Computed values

According to PBEsol, a sheet of SbVSe4 (+1.6% uniaxial strain in its plane, at right angles to a shortest lattice vector, other dimensions held) has a density of states within about 0.2 eV of the Fermi level of 0.500 states/eV per atom, a largest spin moment on one atom of 0.381 μB, an energy relative to the unstrained cell of 1.955 meV/atom and a uniaxial stress, positive in tension of 1.045 N/m.
According to PBE, layered LiNiO$_2$ (space group #166) ((0001) biaxial strain, ε = +1.5%) has a mean Fermi velocity of 1.509 10⁵ m/s, a spin polarisation near the Fermi level of 99.94 %, a largest spin moment on one atom of 0.767 μB, an energy relative to the unstrained cell of 3.548 meV/atom and a mean in-plane stress, positive in tension of 4.722 GPa.
At the GFN1-xTB (tight binding) level, W$_2$Mo$_2$S$_5$Se$_3$ (space group #6) (+2.4% strain applied along the [100] axis) shows a mean electron effective mass of 0.80 electron masses.
At the PBEsol level, Ta$_2$Cr$_3$NbC$_6$ (space group #47) (+0.75% strain applied along the [010] axis) shows a longest distance from Nb to its first shell of neighbours of 2.167 Å and a mean transverse strain of -0.097 %.
According to r2SCAN, HfMo$_2$N$_3$ (space group #194) ((11$\bar{2}$0) biaxial strain, ε = +2%) has a lattice constant c of 17.55 Å, a density of 10.53 g/cm³, a mean distance to the nearest neighbour of 2.223 Å, a shortest distance from Hf to its first shell of neighbours of 2.266 Å, a longest distance from Hf to its first shell of neighbours of 2.279 Å and a strain normal to the (11-20) plane of -1.386 %.
According to PBEsol, RbCeOSe (space group #25) has a net magnetic moment of 0.25 μB per atom.
At the r2SCAN level, La2TiCrO7 (space group Cmc21) shows a largest spin moment on one atom of 1.990 μB.
According to LDA, TlPb$_2$ (space group #191) (remark: doubtful) has a mean Fermi velocity of 9.452 10⁵ m/s.
At the PBE level, HfTiIr4 (space group F-43m) shows a density of states within about 0.2 eV of the Fermi level of 1.050 states/eV per atom.
At the PET-OMat-S (machine-learned potential) level, Li$_7$VO$_6$ (space group #146) shows an elastic constant C44 of 71.69 GPa, a Poisson's ratio (Hill average) of 0.257, a longitudinal speed of sound in a polycrystal of 7.977 km/s, a transverse speed of sound in a polycrystal of 4.564 km/s and an elastic Debye temperature of 729.9 K.
At the MACE-MPA-0+D3(BJ) (machine-learned potential) level, Sr$_2$BiVO$_6$ (space group #87) (remark: without LO-TO splitting) shows a highest zone-center phonon frequency of 691 cm⁻¹.
According to PBEsol0, WMoS$_3$Se (space group #156) has a theoretical smallest direct gap of 2.987 eV.